DFT results

| crystal | symmetry | functional | energy above the convex hull [meV atom⁻¹] | energy of cohesion [eV atom⁻¹] | density [g cm⁻³] | formation energy per atom including spin-orbit coupling [eV atom⁻¹] |
|---|---|---|---|---|---|---|
| ScInTeSe | R3m | r2SCAN+rVV10 | 78 | 4.17 | 5.47 | -1.149 |